r2SCAN ΔSCF on r2SCAN+rVV10 geometries gives a C atom (bonded to 3 C and Ru) of intact adsorbed Ru(EtCp)2 on uncovered (111) face of rhodium (surface coverage 1.01 nm⁻²) (remark: not checked against measurements; partly dissociated, with a bond stretched by over 18%) an initial-state part of the C 1s shift (relative to C bonded to 3 C and Ru in gaseous Ru(EtCp)2, after adding the adsorbate-free surface's work function) of 2.10 eV.

r2SCAN ΔSCF on r2SCAN+rVV10 geometries gives a C atom (in C4H10NSi; bonded to 3 H and N; one of 2 alike) of reacted SiMe2(NMe2)2 (split into C4H10NSi (on Ti), 2 × H (on Ti) and C2H6N (on Ti)) on uncovered (0001) face of titanium (surface coverage 0.84 nm⁻²) (remark: not checked against measurements; other products may be lower) an initial-state part of the C 1s shift (relative to C bonded to 3 H and N in gaseous SiMe2(NMe2)2, after adding the adsorbate-free surface's work function) of 1.43 eV.

r2SCAN ΔSCF gives a substitutional carbon dopant neighboring a substitutional bismuth dopant (C_Ge–Bi_Ge) in diamond-cubic Ge (space group Fd-3m, No. 227) (at the measured lattice, charge +1, atom: C with 3 Ge at 2.08 Å and 1 Bi at 2.39 Å, part of the defect) (remark: such values missed their lab check; one k-point can split like atoms by about 0.3 eV) a C 1s initial-state CLS vs. C_Ge (q = 0) of 0.31 eV.

r2SCAN ΔSCF on r2SCAN+rVV10 geometries predicts that a C atom (in C12H33HfN4, which has no bond to the surface; bonded to 3 H and N; C-N 1.45 Å; one of 3 alike) of reacted Hf(NEtMe)4 (turned into C12H33HfN4 (with H from the slab, with no bond to the surface)) on Ru(0001) surface with a monolayer of hydrogen adsorbed at fcc hollow sites (surface coverage 0.63 nm⁻²) (remark: not checked against measurements; other products may be lower) has an initial-state part of the C 1s shift (relative to C bonded to 3 H and N in gaseous Hf(NEtMe)4, a mean over 4 such atoms, after adding the adsorbate-free surface's work function) of 2.01 eV.

r2SCAN ΔSCF on r2SCAN+rVV10 geometries predicts that a C atom (in C2H3O2; bonded to 2 O and C) of reacted acetic acid (split into C2H3O2 (on Ti) and H (on O)) on bare r-TiO2(110) (rutile phase) (surface coverage 0.87 nm⁻²) (remark: not checked against measurements; other products may be lower) has a C 1s chemical shift in the initial-state approximation, referenced to carbon bonded to 2 O and one C in the free AcOH molecule of 1.61 eV.